First-principles data

| Formula | Symmetry | System | Method | Remark | Result |
|---|---|---|---|---|---|
| RhGaSb | F-43m, No. 216 | neutral antimony vacancy, 24-atom host supercell | GGA-PBEsol | - | DOS within ~0.4 eV of E_F 0.492 states/eV per atom |
| Pd4CuIn (100) | C2/m, No. 12 | film thickness 12.5 Å | GGA-PBEsol | - | surface energy σ 1.80 J m⁻² |
| ordered CdS0.375Se0.625 | P3m1, No. 156 | substitutional antimony on the selenium site (site 2 of 5), on 1 of 15 sublattice sites | HSE06 hybrid DFT | doubtful: the k-mesh, or the interpolation on it, may be too coarse | net spin magnetization integrated over the cell 0.000 Bohr magnetons; largest atomic spin magnetic moment 0.000 Bohr magnetons |
| CdBiSb | P1 | neutral Bi-on-Cd antisite (site 2 of 2), 36-atom cell | GGA-PBEsol | - | DOS within ~0.4 eV of E_F 0.422 states/eV per atom |